Simulation summary

2H-molybdenum disulphide [P63/mmc, no. 194], point defect N_{S}, 2H polytype, at the measured lattice, charge -1, C3v symmetry, local vibrational mode: the 3rd highest of 3, mostly of atoms other than the defect's N, in a phonon gap / r2SCAN meta-GGA (remark: its lab check passed, but had no case like this) / vibrational frequency in the harmonic approximation: 260 cm^-1
Ga-Zn-O in the amorphous phase (Ga:Zn at. ratio 5:1), O atom (bonded to 3 Ga at 1.86 to 1.91 Å) (the higher in coupling of 2 such), quenched sample no. 3, free of defects / HSE06 on r2SCAN geometries (remark: such values missed their lab check; a learned potential made the glass) / oxygen-17 quadrupolar coupling C_Q: 6.52 MHz
CH3NHCH2CH2N(CH3)CH3 adsorbed on the (100) facet of NiAl with Al as the terminating layer / optB88-vdW//rev-vdW-DF2 (remark: the same calculation in rev-vdW-DF2 missed its lab check) / adsorption energy E_ads (negative = bound): -2.16 eV / ΔEf (vs. CH4(g), NH3(g), H2(g)): 2.80 eV
a bilayer of SnSSe (S-Sn-Se from the bottom) on SnS2 in AbC BcA stacking, sites lettered from the bottom, anions in capitals, strained to a common lattice / HSE06 on r2SCAN+rVV10 geometries (remark: not checked against measurements) / computed Eg: 1.5 eV
In-Zn-O in the amorphous phase (In:Zn at. ratio 1:2), Zn atom (bonded to 4 O; 2.34 Å from the defect) at an O vacancy (charge +2; the missing O was bonded to 1 In and 3 Zn; nearest metals Zn at 2.1 Å, Zn at 2.3 Å, In at 2.6 Å, Zn at 2.9 Å and Zn at 2.9 Å) / r2SCAN meta-GGA (remark: such values missed their lab check; a learned potential made the glass) / C_Q(⁶⁷Zn): 20.5 MHz / EFG asymmetry parameter η: 0.61
zirconium nitride [Fm-3m, no. 225], Si replacing N at the metal-centered coherent twin boundary (cations on the twin plane), (111), / PBEsol on r2SCAN geometries (remark: not checked against measurements; the reference site may not be converged) / segregation energy at the site closest to the fault plane (negative = bound): -0.418 eV
HfZrO4 [Pc], Al on Hf's site next to F on O's site, polar orthorhombic phase, Hf and Zr in alternate (001) planes, charge -1, spin 1/2, on the O site with 2 Hf and 1 Zr at a mean 2.11 Å, about C1 symmetry, nucleus: F with 1 Al at 1.93 Å, 1 Hf at 2.40 Å and 1 Zr at 2.56 Å, part of the defect, 2.56 Å from the atom with the most spin / HSE06 hybrid DFT (remark: in a test radical the isotropic part was over 25% off the all-electron value) / principal value of A(¹⁹F) with the smallest magnitude: 50.5 MHz / intermediate-magnitude principal value of the ¹⁹F hyperfine tensor: 51.6 MHz / principal fluorine-19 hyperfine coupling of greatest magnitude: 65.7 MHz / core-polarisation correction to a_iso(¹⁹F): -0.94 MHz
a regular Si-N bond near the interface of Si3N4 on Si(001), 1.8 Å into the amorphous Si3N4 from interface 1, total charge 0, reaction: among the atoms of Si-N + H2, a step that breaks H-H and forms Si-H, Si-H and N-H / r2SCAN+rVV10 (remark: one path at one site in one model; not checked against measurements) / EIS − E(site⁰) − E(H2, gas): 0.07 eV / energy of the reaction-path end point relative to the neutral site and H2 at infinite separation: 1.20 eV
a-In–Ga–Zn–O with cation ratio In:Ga:Zn = 3:2:1, O atom (bonded to 2 In and 2 Ga; 2.52 Å from the defect) at an O vacancy holding one H (charge +1; as H on metal; the missing O was bonded to 1 In, 1 Ga and 1 Zn; nearest metals Ga at 1.7 Å, In at 2.0 Å, Zn at 3.2 Å, Ga at 3.2 Å and In at 3.7 Å) / r2SCAN meta-GGA (remark: such values missed their lab check; a learned potential made the glass; includes a lasting rearrangement of the glass; the sign means little, as η is near 1) / oxygen-17 quadrupolar coupling C_Q: 2.41 MHz / EFG asymmetry parameter η: 0.93
hafnium diboride [P6/mmm, no. 191], vacancy-mediated migration of Fe, on the Hf sublattice, in a pair with one Hf vacancy / optB86b-vdW on r2SCAN geometries (remark: not checked against measurements; an upper bound; activation energies built on it missed their lab check) / in-plane migration barrier, (001) plane: 4.91 eV / peak energy of the highest impurity–vacancy exchange step, measured from the most strongly bound impurity–vacancy pair: 2.12 eV
amorphous In-Zn oxide (In:Zn = 5:1), O atom (neighbours In at 2.18 Å (which has 6 O), In at 2.19 Å (5 O), In at 2.21 Å (5 O), In at 2.36 Å (5 O); 3.35 Å from the defect) at an O vacancy holding one H (charge +1; as H on metal; the missing O was bonded to 1 In and 2 Zn; nearest metals Zn at 1.8 Å, Zn at 1.9 Å, In at 2.0 Å, In at 3.2 Å and In at 3.7 Å) / LAK ΔSCF on r2SCAN geometries (remark: not checked against measurements; a learned potential made the glass; without the cell's charged background, about 0.2 eV higher per unit of positive charge) / O 1s core-level shift (CLS) from the mean O binding energy in the pristine film: 0.33 eV
m-zirconium dioxide, Ca_{Zr}-Nb_{Zr}, ground-state configuration in each charge state / r2SCAN meta-GGA (remark: the supercell may bias an open shell's anisotropy; not checked against measurements) / strain derivative of the defect formation energy, dE_f/dε, for biaxial tension in the (001) plane, q = -2, EF at the VBM: -161 meV/% / strain coefficient of the formation energy for uniaxial stress along [100], tension positive, charge state q = -2, EF = VBM: -111 meV/%
Ni2Al3 [P-3m1], La on Ni's site / optB86b-vdW on r2SCAN geometries (remark: not checked against measurements) / dissolution energy of La with elemental bulk La and Ni as reference states: 2.96 eV
Mo2N (fcc metal with ordered N in half of its octahedral holes)(001) / fcc Rh(111) junction, stack order bottom → top, 5:15 coincidence-lattice match, strained by at most 1.9%, twist angle 4° between consecutive crystals' close-packed rows / r2SCAN + Landauer transport (remark: this method missed its lab check on sharp joins of pure metals; an idealized interface; may not be converged; it has moments that may be an artifact) / specific resistance: 1.79 fΩ m² / ⟨R⟩ for electrons incident from the bottom Mo2N: 53.7 % / electron reflection coefficient R (mean), top Rh side incidence: 83.0 % / specific Landauer conductance (per unit area): 0.3812 ×10¹⁵ S/m²
bare cobalt (0001) substrate, band of the bend of NH bonded to C and two Co (the 3rd highest in wavenumber of 3 such; one mode per cell) at the reacting site after the step aniline → NHPh* + H* (aniline dissociates at a bond to H), cell covering 0.8 square nanometres / DFT (PBEsol) (remark: such values missed their lab check in r2SCAN+rVV10; the product may have lower forms) / vibrational frequency in the harmonic approximation: 612 cm^-1
a-In–Ga–Zn–O with cation ratio In:Ga:Zn = 2:3:1, O atom (neighbours Ga at 1.96 Å (which has 4 O), Ga at 2.02 Å (5 O), In at 2.19 Å (6 O), In at 2.35 Å (6 O)), quenched structure 3, no defects, broadening of 1 eV, energy axis shifted so the ZnO peak matches experiment / r2SCAN with a full core hole (remark: not checked against measurements; a learned potential made the glass) / O K-edge XAS peak cross-section (1st of 2 peaks): 1.37 Mb / O K-edge XANES peak height (absolute cross section, 2nd of 2 peaks): 0.83 Mb